Simulation summary

* ThOSe [P4/nmm], neutral H interstitial, 24-atom cell, from the pure elements: PBEsol energy of formation 1.68 eV